Calculated properties

| Crystal | Symmetry | System | Theory | Result |
|---|---|---|---|---|
| Nb$_2$CS$_2$ | - | two-dimensional structure, +3% uniaxial strain along a shortest lattice vector, other dimensions held | DFT-PBEsol | density of states N(E) averaged over approximately E$_F$ ± 0.2 eV 0.302 states/eV per atom; E(ε) − E(0) 10.48 meV/atom; σ$_{2D}$ (uniaxial, tensile positive) 6.255 N/m |
| Mg$_3$Na$_2$P$_2$S | P4/mmm, #123 | -0.8% biaxial strain in the (001) plane | DFT-PBEsol | density of states N(E) averaged over approximately E$_F$ ± 0.2 eV 0.190 states/eV per atom; E(ε) − E(0) 1.094 meV/atom; average in-plane stress (tensile positive) -1.022 GPa |